Calculated properties

Zn₂Ge₃O₈, (100) slab, roughly 10 angstroms thick, using the ordered phase's crystallographic axes, outermost zinc atoms replaced by cadmium
functional: LDA
electron affinity: 3.49 eV

Zr-Ni compound Zr₅Ni₃ [P-4m2]
functional: SevenNet-0 (machine-learned potential)
volume: 17.9 Å³/atom

Ca₄GeTe₄S [I4]
functional: TPSS
hole mass (harmonic mean over directions): 0.682 m_e
energy of mixing from Ca4GeS5 and Ca4GeTe5 in the I4 structure: 26.12 meV/atom

alpha-AgGaO2 [R-3m], Pd substituting for Ga, 1 in 7
functional: PBEsol
calculated widest gap near the Fermi level: 0.701 eV
calculated gap between filled and empty levels: 0.000 eV
observed: undoped AgGaO2 (α, delafossite, R-3m): band gap 2.38 eV

yttrium indium vanadium oxide YInV₂O₈ [I-4m2], (100) surface plane, thickness t = 3.5 Å
functional: HISS
electron affinity: 4.35 eV

Ta-Nb-Ga compound Ta₂NbGa₂ [P4/mbm], (100) surface plane, thickness t = 3.4 Å
functional: LDA
work function: 4.64 eV

Ti3O4 [I4/mmm], F substituting for O (4-fold site), 1 in 20
functional: r2SCAN+D3(BJ)-ATM
density of states within about 0.4 eV of the Fermi level: 0.378 states/eV per atom

Ti3TaC2N2 [R-3m], neutral Ti vacancy (next to 6 N), 32-atom cell
functional: r2SCAN
mean outward shift of the defect site's first shell of neighbours: 0.092 Å
largest shift of a host atom: 0.093 Å